{"formula": "Pd5Ga2O8", "sg": "C2/m", "xc": "DFT (r2SCAN)", "ΔEf [eV/atom]": -1.03}